| Formula | Symmetry | Case | Theory | Remark | Result | lab value |
|---|---|---|---|---|---|---|
| NH2 adsorbed on diamond(111), with one H on each top C atom | - | coverage 1.14 per nm², intact | ωB97M-V//r2SCAN+rVV10 | not checked against measurements; at best metastable, as a reacted form is lower in r2SCAN+rVV10 | electronic adsorption energy ΔE_ads, exothermic negative -0.14 eV | - |
| a-Ga-Zn-O (cation ratio Ga:Zn = 1:2) | - | Zn atom (bonded to 4 O; 3.61 Å from the defect) (the higher in shift of 2 such) at an O vacancy holding two H (charge 0; as two H on metals; the missing O was bonded to 2 Ga and 1 Zn; nearest metals Zn at 1.7 Å, Ga at 2.3 Å, Ga at 2.3 Å, Zn at 3.4 Å and Ga at 3.4 Å) | r2SCAN | not checked against measurements; a learned potential made the glass; with the core hole its sign may differ | Zn 1s BE shift (initial state only) vs. mean Zn BE of the defect-free film -0.01 eV; ΔE_B(Zn 1s, initial state) with respect to the same site in the defect-free cell -0.03 eV | - |
| layered hexagonal (held flat) AlN with Mg on 16.7% of the cation sites and Zr on 16.7% of the cation sites | - | clamped to the wurtzite phase's (0001) plane at -2% biaxial strain, one quasi-random Al32Mg8Zr8N48 cell | PBEsol | not checked against measurements | a 3.186 angstrom; lattice constant c 4.634 angstrom | - |
| scandium trialuminide | Pm-3m | L1₂ structure, shear on (001) along [110], all other stresses relaxed | PBEsol | not checked against measurements; in r2SCAN an instability sets in before the peak | critical engineering shear strain at the stress peak 28 % | - |
| monoclinic zirconium(IV) oxide | - | substitutional lanthanum on the zirconium site complexed with substitutional lanthanum on the zirconium site, charge -1, spin 1/2, about C1 symmetry, nucleus: O with 2 Zr at 2.09 to 2.15 Å and 2 La at 2.39 to 2.40 Å, 2.52 Å from the atom with the most spin | PBEsol on HSE06 geometries | this charge is never the stable one; the sign means little, as η is near 1 | ¹⁷O NQCC -1.27 MHz | - |
| reaction MoCp(CO)2(NO)* → Mo(cyclo[CCHCHCHCH])(CO)2(NO)* + H* on Mo(321) precovered with 1.8 (Cp) per nm² | - | slab cell with a surface area of 1.67 nm² | rev-vdW-DF2 | - | breaking C-H bond distance at the TS 1.52 angstrom; magnitude of the imaginary vibrational wavenumber at the saddle point, slab kept rigid 1136 cm-1; transition-state net Bader charge of the adsorbate -3.94 e; ZPE difference between transition state and initial state -0.20 eV | - |
| clean GaN(10-10) | - | ordered monolayer of the sulfonic acid C12H26O3S (R-SO3H → RSO3* + H*, R = dodecyl, H* on a surface anion), 2.43 molecules per square nanometre, with 2 in the computational cell | rev-vdW-DF2 | this kind of calculation missed its lab check | SAM thickness (uncoated surface's top atom to molecules' top atom, H atoms excluded) 9.5 angstrom | - |
| α-quartz SiO2(10-10) with 7.6 vicinal silanols per nm², after adsorbing 1.5 HCl per nm² | - | 1.31 nm² slab cell | HSE06//r2SCAN+rVV10 | - | vacuum level shift relative to the unmodified surface, referenced to the electrostatic potential deep in the slab 0.04 eV | - |
| Al2O3 on As-terminated GaAs(001) | - | As atom (bonded to 1 Al at 2.41 Å, 2 Ga at 2.51 to 2.52 Å and 1 As at 2.51 Å; 2.5 Å from the defect's centre; 1.1 Å into the GaAs from the interface) at an As dangling bond (backed by two Ga) (charge +1; 0.8 Å into the GaAs from the interface) in a stack | PBEsol ΔSCF on HSE06 geometries | atoms' shifts narrowly missed their lab check; one small model of the interface | As 3d XPS chemical shift relative to the average binding energy inside defect-free GaAs 0.58 eV; initial-state part of ΔE_B(As 3d) w.r.t. the mean E_B of interior sites in GaAs with the defect absent 0.53 eV; final-state contribution to the As 3d binding-energy shift relative to the mean line inside defect-free GaAs 0.05 eV | - |
| zinc-blende ZnS | F-43m | Al on Zn's site | r2SCAN with HSE06 band edges + a hydrogenic model with r2SCAN's band mass | the host's gap may be too narrow; this method missed its lab check | (+/0) thermodynamic transition level above the valence band edge 3.34 eV; (+/0) thermodynamic transition level below the conduction band edge 0.04 eV | ZnS (zinc blende, F-43m): defect level below the conduction band 0.18 eV (single crystal, for Al, donor, heavily doped, carrier density vs temperature) |
| bare wurtzite ZnO(10-10) | - | ordered monolayer of the carboxylic acid C12H25NO2 (R-COOH → RCOO* + H*, R = 11-aminoundecyl, H* on a surface anion) | BEEF-vdW on rev-vdW-DF2 geometries | not checked against measurements; a small difference, which magnifies errors | reaction energy ΔE_r per molecule inserted into the monolayer (from 2.98 to 3.98 molecules/nm², negative if downhill) -1.0 eV; reaction energy ΔE_r per molecule inserted into the monolayer (from 3.98 to 4.47 molecules/nm², negative if downhill) -4.1 eV | - |
| monoclinic HfO2 | P21/c | Al on Hf's site next to La on Hf's site, charge -2 | r2SCAN | - | net atomic charge from Bader analysis for one O atom 1.0 Å from the center of the defect -1.43 e; net atomic charge from Bader analysis for one O atom 2.0 Å from the center of the defect -1.39 e; net atomic charge from Bader analysis for one O atom 2.3 Å from the center of the defect -1.40 e; net atomic charge from Bader analysis for one O atom 2.6 Å from the center of the defect -1.34 e; net atomic charge from Bader analysis for one Hf atom 2.9 Å from the center of the defect 2.62 e; net atomic charge from Bader analysis for one Hf atom 3.0 Å from the center of the defect 2.63 e | - |
| 4H-carborundum | - | substitutional germanium on the silicon site complexed with substitutional magnesium on the silicon site, Si(h) and Si(k) sites, total magnetization 1 μ_B (q = -1) and 0 μ_B (q = -2) | r2SCAN | the pair isn't bound at some charges; such values missed their lab check | emission FWHM at 0 K for electron capture in charge state -1 0.39 eV; full width at half maximum of the emission band at 0 K for hole capture at charge -2 0.27 eV | - |
| c-elemental silicon | - | substitutional gold atom complexed with chromium in an interstitial position, charge +1, spin 1, about C3v symmetry, nucleus: Au with 4 Si at 2.36 to 2.49 Å and 1 Cr at 2.59 Å, part of the defect, 2.59 Å from the atom with the most spin | PBEsol on HSE06 geometries | may be spin-contaminated | net unpaired spin inside the atomic Voronoi polyhedron -0.155 electrons | - |
| ditantalum carbide | P-3m1 | chromium impurity atoms dissolved, element-rich limits at μ_i = μ_i(pure element) or where a vacancy formation energy reaches zero, other compounds neglected | optB86b-vdW on r2SCAN geometries | the same calculation in r2SCAN missed its lab check | equilibrium activation energy for diffusion by the Ta vacancy mechanism, relative to its most stable site (Ta-rich limit) 8.29 eV; C-rich equilibrium activation enthalpy of diffusion via V_Ta, with its most stable site as the zero of energy 7.30 eV | - |
| platinum dialuminide | Fm-3m | fluorite phase, under isotropic tensile stress | r2SCAN | - | length of the most stretched Pt–Al bond at 0% mean linear strain 2.554 angstrom; length of the most stretched Pt–Al bond at 0.8% mean linear strain 2.575 angstrom; length of the most stretched Pt–Al bond at 2% mean linear strain 2.605 angstrom; length of the most stretched Pt–Al bond at 4% mean linear strain 2.657 angstrom; length of the most stretched Pt–Al bond at 6% mean linear strain 2.708 angstrom; length of the most stretched Pt–Al bond at 8% mean linear strain 2.759 angstrom | - |